First-principles data

According to HSE, a neutral As-on-Al antisite (site 1 of 2) in Ga3Al4As7 [Imm2] (28-atom cell) has a calculated widest gap near the Fermi level of 0.671 eV and a calculated gap between filled and empty levels of 0.671 eV. At the HSE level, a neutral vacancy on the vanadium sublattice in CrVO4-type PVO4 (36-atom supercell) (remark: not the ground state; doubtful) shows a calculated widest gap near the Fermi level of 2.092 eV. According to M06-SX, UMnO4 [Imma] (remark: doubtful) has a calculated widest gap near the Fermi level of 1.806 eV. At the HSE level, a neutral vacancy on the tellurium sublattice in trigonal HgZn3Se3Te [P3m1] (32-atom supercell) shows a calculated widest gap near the Fermi level of 0.658 eV and a calculated gap between filled and empty levels of 0.658 eV.